Simulation summary

wurtzite-stannite MgCu$_{2}$SiS$_{4}$, tellurium atom occupying a magnesium lattice site, 1/4 substitution; DFT (r2SCAN); energy of substitution: 5.0 eV
Ga$_{2}$Al$_{2}$BAs$_{5}$ (space group Cm), neutral aluminum-site vacancy (site 1 of 2), cell size N$_{atoms}$ = 30; DFT (r2SCAN); mean outward displacement of first-shell atoms from the defect site: -0.158 Å; displacement d$_{max}$ of the most displaced host atom: 0.291 Å
CdZn$_{5}$SSe$_{5}$ (space group Cm), neutral zinc-site vacancy (site 2 of 5), cell size N$_{atoms}$ = 36; DFT (r2SCAN); mean outward displacement of first-shell atoms from the defect site: -0.027 Å; displacement d$_{max}$ of the most displaced host atom: 0.086 Å
VInO$_{3}$ (space group R3c); TM; optical reflectivity at a wavelength of 589 nm: 17.80 %; n at 589 nm: 2.451; optical constant k at λ = 589 nm: 0.129; n at 193 nm: 2.115; optical constant k at λ = 193 nm: 1.391
SnBiSbTe4 (space group P2/m), sheet, 2 layers; rev-vdW-DF2; E$_{vac}$ − E$_{CBM}$: 4.5 eV
Ta$_{2}$RuCo$_{3}$Ni$_{2}$ (space group Cmmm); DFT (PBEsol); density of electronic states g(E) within roughly 0.4 eV on either side of the Fermi level: 0.835 states/eV per atom; spin polarization near E$_{F}$: -21.60 %; G$_{VRH}$: 132.2 GPa; polycrystalline Young's modulus (Hill): 339.2 GPa; highest Gamma-point phonon wavenumber of the calculated cell: 283.8 cm⁻¹; maximum local spin moment: 0.572 μ_B
Hf$_{5}$In (space group P4/mmm), (110) surface plane, t$_{film}$ = 6.6 Å; DFT (r2SCAN); density of electronic states g(E) within roughly 0.2 eV on either side of the Fermi level: 1.066 states/eV per atom
La3CdAlS7 (space group P63), neutral S interstitial, 24-atom cell; DD-PBE0; calculated width of the largest electronic gap close to E$_{F}$: 2.736 eV; calculated ε(lowest unoccupied) − ε(highest occupied): 2.736 eV
Pd$_{2}$AuSi$_{4}$ (space group R$\bar{3}$m), (10$\bar{1}$1) surface plane, t$_{film}$ = 10.0 Å; DFT-LDA (remark: doubtful: it includes the strain energy of another functional's geometry); surface energy per unit area: 1.0 J/m^2
Zr$_{5}$TiZn$_{6}$ (space group Cmmm), neutral titanium on the zinc site (next to 1 Ti, 6 Zn and 7 Zr), cell size N$_{atoms}$ = 36; DFT-LDA; density of electronic states g(E) within roughly 0.4 eV on either side of the Fermi level: 0.790 states/eV per atom
LiH$_{3}$N$_{3}$C$_{3}$O$_{3}$Cl (space group R3m), neutral hydrogen-site vacancy, relative to the pure elements, supercell of 28 atoms; r2SCAN+D3(BJ) (remark: doubtful: it relaxed to a cell whose proportions differ from the given one's by over 8%); formation energy E$_{f}$: 2.9 eV
V5Ir (space group Cmmm), (100) surface, 6.4 Å film; PET-MAD-S 1.6 (machine-learned potential); surface energy per unit area: 2.8 J/m^2
Si$_{2}$CGe (space group Cm), neutral silicon-site vacancy (site 6 of 8), relative to the pure elements, supercell of 48 atoms; hybrid DFT (HSE06) (remark: doubtful: it includes the strain energy of another functional's geometry); formation energy E$_{f}$: 3.5 eV
TaV$_{5}$ (space group P2/m); hybrid DFT (HSE06) (remark: doubtful: it relaxed to a cell whose proportions differ from the given one's by over 8%); density of electronic states g(E) within roughly 0.4 eV on either side of the Fermi level: 1.094 states/eV per atom
NiCu$_{2}$Si (space group I$\bar{4}$m2), neutral nickel-site vacancy, relative to the pure elements, supercell of 32 atoms; DFT (r2SCAN); formation energy E$_{f}$: 1.1 eV
ordered Mg$_{0.25}$Zn$_{0.75}$S (space group I$\bar{4}$2m), antimony atom occupying a sulfur lattice site, 1/16 substitution; mBJ; calculated ε(lowest unoccupied) − ε(highest occupied): 0.000 eV
La$_{2}$PtSe (space group P6$_{3}$/mmc), (11$\bar{2}$0) surface plane, t$_{film}$ = 8.2 Å; DFT (PBEsol); density of electronic states g(E) within roughly 0.2 eV on either side of the Fermi level: 0.510 states/eV per atom
Hf$_{3}$Ti$_{4}$N$_{7}$ (space group R$\bar{3}$m), lead atom occupying a hafnium lattice site (site 2 of 2), 16.7% Pb doping; DFT (r2SCAN); density of electronic states g(E) within roughly 0.4 eV on either side of the Fermi level: 0.324 states/eV per atom
Nb$_{4}$InC$_{2}$P (space group P$\bar{6}$m2), (11$\bar{2}$0) surface plane, t$_{film}$ = 4.8 Å; DFT (PBEsol); vacuum work function: 4.0 eV
Hf2S2SeTe (space group Pm), Nb substituting for Hf (next to 2 S, 2 Se and 2 Te), 1 in 8; HSE03 (remark: doubtful: the moment doesn't fit the electron count, so bands are partly filled on this k-mesh); calculated ε(lowest unoccupied) − ε(highest occupied): 0.000 eV; total magnetic moment per cell: 0.894 μ_B; maximum local spin moment: 0.666 μ_B
ordered Sn$_{1.5}$Si$_{2.5}$GeC$_{3}$ (space group P1), aluminum atom occupying a silicon lattice site (site 5 of 5), 1/10 substitution; DFT (r2SCAN); density of electronic states g(E) within roughly 0.4 eV on either side of the Fermi level: 0.037 states/eV per atom
Li$_{3}$As (trilithium arsenide) (space group P6$_{3}$/mmc), (0001) surface plane, t$_{film}$ = 3.9 Å; TASK; E$_{vac}$ − E$_{CBM}$: 0.5 eV
CoNi$_{2}$Al$_{2}$, (001) surface slab, approximately 7 Å thick, indexed in the unit cell of the ordered structure; DFT (PBEsol); density of electronic states g(E) within roughly 0.2 eV on either side of the Fermi level: 0.668 states/eV per atom
ordered Hf$_{0.5}$Zr$_{0.5}$SnS$_{4}$, (100) surface slab, ≈12 Å thick, S → Te substitution at the outermost S sites; DFT (r2SCAN); E$_{vac}$ − E$_{CBM}$: 5.3 eV